Simulation summary

- BiNa₂SbTe₄ (P2/m), silicon-on-antimony substitution, 1 in every 4 substituted: DFT-r2SCAN a 7.635 Å, b 4.405 Å, c-axis lattice parameter 8.000 Å, mean distance between the dopant and its 6 nearest neighbours 2.884 Å, per-atom volume change ΔV/V_0 -1.614 %
- Al₂Ga₆N₅P₃ (Pm), neutral missing gallium atom (site 4 of 6), 32-atom host supercell, chemical potentials taken from the elemental phases: r²SCAN+rVV10 (remark: doubtful) ΔE_f 3.25 eV
- Rb₂AsOF₅ (I4mm): OFR2 calculated energy gap 3.37 eV
- Ruddlesden-Popper Fe₂Sr₃O₆, (101) face, 7.5 Å thick film: DFT-HSE06 (remark: not the ground state; doubtful: this k-mesh is coarse for a metal) CBM depth below vacuum 2.51 eV